Calculated properties

SCAN gives GeH3F in P21/c (remark: doubtful: it includes the strain energy of another functional's geometry) a formation energy of -0.56 eV/atom.
r2SCAN gives MgPd₃ in Pmmn a density of states within about 0.2 eV of the Fermi level of 0.670 states/eV per atom.